Simulation summary

Formula & Space group & lab value & Theory & Result \\
\hline
WAgO$_{2}$I$_{2}$ & I$\bar{4}$m2 & - & r2SCAN+rVV10 & calculated density 6.77 g cm⁻³; energy above the convex hull of competing phases 198 meV/atom; cohesive energy 4.35 eV per atom; DOS at E$_{F}$ 0.16 per eV per atom \\
Au$_{3}$Ba$_{2}$K & P$\bar{3}$m1 & - & r²SCAN & calculated density 8.03 g cm⁻³; energy above the convex hull of competing phases 41 meV/atom; cohesive energy 3.16 eV per atom; DOS at E$_{F}$ 0.69 per eV per atom \\
TaSbO$_{4}$ & Pna2$_{1}$ & density 7.583 g/cm³ (stibiotantalite, synthetic, calculated from X-ray cell) & r²SCAN & calculated density 7.49 g cm⁻³; energy above the convex hull of competing phases -35 meV/atom; cohesive energy 6.07 eV per atom \\
GaBa$_{3}$S$_{4}$Cl & I4/mcm & - & r2SCAN+rVV10 & calculated density 4.47 g cm⁻³; energy above the convex hull of competing phases -28 meV/atom; cohesive energy 4.79 eV per atom \\
PbHf$_{3}$ & I4/mmm & - & r²SCAN & calculated density 13.80 g cm⁻³; energy above the convex hull of competing phases 16 meV/atom; cohesive energy 5.55 eV per atom; DOS at E$_{F}$ 0.67 per eV per atom \\
thallium antimony sulfide (TlSbS$_{2}$) & R$\bar{3}$m & TlSbS2 (weissbergite, P-1): density 5.79 g/cm³ & GGA-PBE & calculated density 6.10 g cm⁻³; energy above the convex hull of competing phases 19 meV/atom; cohesive energy 3.03 eV per atom \\
Pd$_{2}$NiTe$_{6}$ & P$\bar{3}$m1 & - & r2SCAN+rVV10 & calculated density 8.02 g cm⁻³; energy above the convex hull of competing phases 12 meV/atom; cohesive energy 3.50 eV per atom; DOS at E$_{F}$ 0.48 per eV per atom \\
SnCsI$_{2}$Cl & Pmc2$_{1}$ & - & r2SCAN+rVV10 & calculated density 4.32 g cm⁻³; energy above the convex hull of competing phases 23 meV/atom; cohesive energy 2.96 eV per atom \\
Sn$_{3}$In$_{5}$ & Pmma & - & r²SCAN & calculated density 6.26 g cm⁻³; cohesive energy 2.68 eV per atom; DOS at E$_{F}$ 0.34 per eV per atom \\
B20 SnRh & - & - & r²SCAN & calculated density 10.75 g cm⁻³; energy above the convex hull of competing phases 27 meV/atom; cohesive energy 4.81 eV per atom; DOS at E$_{F}$ 0.22 per eV per atom \\
Bi$_{2}$Pb$_{2}$BaSb$_{2}$ & R$\bar{3}$m & - & r²SCAN & calculated density 7.74 g cm⁻³; energy above the convex hull of competing phases 3 meV/atom; cohesive energy 2.91 eV per atom; DOS at E$_{F}$ 0.03 per eV per atom \\
KAlPo2 & I4/mcm & - & r2SCAN+rVV10 & calculated density 5.90 g cm⁻³; energy above the convex hull of competing phases -74 meV/atom; cohesive energy 3.11 eV per atom \\